First-principles data

SiO2 on 4H-SiC(11-20), Si atom (bonded to 3 C at 1.87 to 1.88 Å and 1 Si at 2.17 Å; bonded to the added Si; 1.9 Å into the 4H-SiC from the interface) at Si on C's site (charge 0; 3.7 Å into the 4H-SiC from the interface) in a stack / HSE06 (remark: one small model of the interface) / q_Si (IAO, ground state) 0.80 e
amorphous HfO2 on amorphous SiO2, Si atom (bonded to 4 O at 1.61 to 1.66 Å; 3.8 Å from the defect's centre; 0.8 Å into the amorphous SiO2 from the interface) at interstitial O (charge 0; 1.8 Å into the amorphous HfO2 from the interface) in a stack / HSE06 (remark: one small model of the interface; includes a wider rearrangement of the stack; atoms move off their sites) / q_Si (IAO, ground state) 1.81 e